Computed values

* α-cristobalite SiO2(101) with 4.9 single silanols per nm², band of the antisymmetric Si-O stretch of O bonded to two Si (one mode per cell) at the reacting site after the step O-SiMe3* + SiCl4 → O-SiCl3* + SiMe3Cl (earlier: SiMe3(NMe2) binds at O-H and loses NMe2 as HNMe2), 1.6 nm² cell: HSE06-D3(BJ) (remark: not checked against measurements; the product may have lower forms) infrared intensity (per cell, field normal to the surface) 400 km/mol